First-principles data

formula  system  method  remark  result
acid-base equilibrium Pb(C$_4$H$_5$O$_6$)(H$_2$O)$_4$⁺ = Pb(C$_4$H$_4$O$_6$)(H$_2$O)⁰ + 3 H$_2$O + H⁺ in aqueous medium  ligand, in any protonation state: L-tartrate  ωB97M-V/SMD//B3LYP-D4 with no outer waters and a literature proton hydration energy  this method missed its lab check; the method's mean absolute error on like measurements is 4.1 log units  acid dissociation constant (pKa) at 25 °C -3.5; standard free energy of reaction (ΔG°_r, 25 °C) -20.0 kJ mol⁻¹
formation of [AsO$_3$(C$_6$H$_5$O$_2$)]²⁻ from [As(C$_6$H$_4$O$_2$)(OH)$_4$]⁻ in water with release of H$_2$O and H⁺  ligand, in any protonation state: catecholate  LC-ωPBE-D3(BJ)/SMD//B3LYP-D4 with no outer waters and a literature proton hydration energy  the same calculation in ωB97M-V/SMD missed its lab check; the method's mean absolute error on like measurements is 4.1 log units  acid dissociation constant (pKa) at 25 °C 13.7
reaction [Te(HO$_2$)(OH)$_3$](aq) ⇌ [TeO(HO$_2$)(OH)$_2$]⁻(aq) + H⁺(aq)  ligand, in any protonation state: peroxide  ωB97M-V/SMD//B3LYP-D4 with no outer waters and a literature proton hydration energy  this method missed its lab check; the method's mean absolute error on like measurements is 4.1 log units  acid dissociation constant (pKa) at 25 °C 6.5; standard free energy of reaction (ΔG°_r, 25 °C) 37.3 kJ mol⁻¹
the aqueous equilibrium [Ru(C2H8N2)2(H2O)2]³⁺ ⇌ [Ru(C2H8N2)2(OH)(H2O)]²⁺ + H⁺  ligand, in any protonation state: ethylenediamine  ωB97M-V/SMD//B3LYP-D4 with 12 explicit outer waters  this method missed its lab check; the method's mean absolute error on like measurements is 1.6 log units  acid dissociation constant (pKa) at 25 °C 1.2; standard free energy of reaction (ΔG°_r, 25 °C) 7.0 kJ mol⁻¹
the aqueous equilibrium [Cr(H3SiO4)(H2O)5]²⁺ ⇌ [Cr(H3SiO4)(OH)(H2O)4]⁺ + H⁺  ligand, in any protonation state: silicate  LC-ωPBE-D3(BJ)/SMD//B3LYP-D4 with no outer waters and a literature proton hydration energy  the same calculation in ωB97M-V/SMD missed its lab check; the method's mean absolute error on like measurements is 4.1 log units  acid dissociation constant (pKa) at 25 °C 0.9
the aqueous equilibrium [TaF2(OH)3(H2O)] ⇌ [TaOF2(OH)2(H2O)]⁻ + H⁺  -  LC-ωPBE-D3(BJ)/SMD//B3LYP-D4 with no outer waters and a literature proton hydration energy  the same calculation in ωB97M-V/SMD missed its lab check; the method's mean absolute error on like measurements is 4.1 log units  acid dissociation constant (pKa) at 25 °C 5.0
the aqueous equilibrium [Ba(C2O4)(H2O)8] ⇌ [Ba(C2O4)(OH)(H2O)6]⁻ + H2O + H⁺  ligand, in any protonation state: oxalate  LC-ωPBE-D3(BJ)/SMD//B3LYP-D4 with no outer waters and a literature proton hydration energy  the same calculation in ωB97M-V/SMD missed its lab check; the method's mean absolute error on like measurements is 4.1 log units  acid dissociation constant (pKa) at 25 °C 18.2
reaction [TiO(C$_2$H$_3$O$_2$)$_2$(H$_2$O)$_2$](aq) ⇌ [Ti(C$_2$H$_3$O$_2$)$_2$(OH)$_3$]⁻(aq) + H⁺(aq)  ligand, in any protonation state: acetate  PBE0-D3(BJ)/SMD//B3LYP-D4 with 12 explicit outer waters  the same calculation in ωB97M-V/SMD missed its lab check; the method's mean absolute error on like measurements is 2.2 log units  acid dissociation constant (pKa) at 25 °C 2.3